First-principles data

crystal & system & theory & remark & Cu 2p3/2 binding energy (referenced to the Fermi level, calibrated to one measured line) [eV] & Cu 2p3/2 relative binding energy (substrate line set to zero) [eV] \\
\hline
clean (111) surface of copper & surface Cu atom (bonded to H and 9 Cu, and to Si of the adsorbate; level with the adsorbate-free surface's top heavy atom; one of 2 alike) beside intact adsorbed SiH3(NMe2), adsorbed at an areal density of 1.14/nm² & RPBE ΔSCF on r2SCAN+rVV10 geometries & its lab check passed, but had no case like this & 933.37 & 0.56 \\